{"compound": "the gas-phase protolysis Si(OCH3)4 + CH3CH2OH → Si(OCH2CH3)(OCH3)3 + CH3OH", "method": "r²SCAN-D4//ωB97X-D3(BJ)", "ΔH_rxn at 298 K [kJ mol⁻¹]": -1.2}
{"compound": "yttrium-doped HfO2 in the polar Pca2_1 phase, Y on 6.25% of cation sites with compensating V_O on 1.56% of O sites", "system": "ε = +1% (biaxial), (111) film, Hf30Y2O63 SQS supercell, uniform P reversal, oxygen moving across the cation planes via a Pbcm structure", "method": "DFT-PBEsol", "remark": "not checked against measurements", "switching barrier E_b [meV per formula unit]": 169.4, "reaction energy of polarization switching, E_final − E_initial, without dopant rearrangement [meV per formula unit]": -0.1, "c-axis spontaneous polarization, half the polarization change on switching [μC/cm2]": 68.3}
{"compound": "Si(111), with one OH on each top Si atom, after replacing 5.2 OH per nm² by Cl", "system": "1.15 nm² cell", "method": "r²SCAN+rVV10", "remark": "this method missed its lab check on level shifts", "E_HOMO of the slab's top half (vs. vacuum level) [eV]": -5.52, "lowest unoccupied state in the upper half of the slab, referenced to the vacuum level [eV]": -4.36}
{"compound": "amorphous In-Ga-Zn oxide (In:Ga:Zn = 1:3:6)", "system": "O atom (bonded to 1 Ga and 2 Zn at 1.84 to 1.98 Å), defect-free, quenched sample 8", "method": "r²SCAN with semicore states", "remark": "such values missed their lab check; a learned potential made the glass; the sign means little, as η is near 1", "¹⁷O quadrupolar coupling constant C_Q [MHz]": -4.45}
{"compound": "o-hafnium(IV) oxide", "space_group": "Pca2_1", "system": "defect pair of a carbon substitutional on oxygen and a strontium substitutional on hafnium, lowest-energy configuration for each charge state", "method": "DFT-HSE06", "remark": "the supercell may bias an open shell's anisotropy; not checked against measurements", "Fermi level above E_V at which the stable charge state changes between +1 and 0, for a hydrostatic volume change of -1.5% [eV]": 3.334, "CTL (+1/0) referenced to the valence band edge, -2% in-plane biaxial strain on (001) [eV]": 3.216, "Fermi level above E_V at which the stable charge state changes between +1 and 0, at -1% strain under uniaxial stress along [100] [eV]": 3.283}
{"compound": "a-InZnO (In:Zn = 1:3)", "system": "Zn atom (bonded to 5 O; 3.62 Å from the defect) at an O vacancy (charge +2; the missing O was bonded to 1 In and 3 Zn; nearest metals Zn at 2.3 Å, In at 2.3 Å, Zn at 2.6 Å, Zn at 2.7 Å and Zn at 2.7 Å)", "method": "LAK on r²SCAN geometries", "remark": "such values missed their lab check; a learned potential made the glass; the sign means little, as η is near 1", "C_Q(⁶⁷Zn) [MHz]": 20.6}
{"compound": "Ir(111), with a quarter layer of O in fcc hollows (2×2)", "system": "N atom (in C4H12N2Si; bonded to 2 C and Si) of reacted SiH2(NMe2)2 (split into C4H12N2Si (on Ir and O), H (on O) and H (on Ir)), coverage 0.98 per nm²", "method": "r²SCAN on r²SCAN+rVV10 geometries", "remark": "other products may be lower", "N Bader charge (ground state) [e]": -1.57, "final-state partial charge on N from Bader analysis, including the charge of the core hole [e]": -1.33, "gain in QTAIM electron population of the adsorbate due to the core hole (exaggerates the charge transfer)": 0.64}
{"compound": "structurally rearranged model of a-Si3N4 with F and NH species", "system": "one impact of a neutral 5 eV O atom, incidence normal to the surface, impact site 0.1 Å from the uppermost Si atom, passing 0.69 Å from F sitting 0.6 Å above the top and 0.10 Å from Si sitting 0.8 Å below the top, target at 0 K, taken at the strongest force on the projectile", "method": "RPBE on r²SCAN geometries", "remark": "not checked against measurements; one trajectory, not a mean; a learned potential made the glass", "E_pot relative to the resting slab plus the isolated projectile [eV]": 2.34}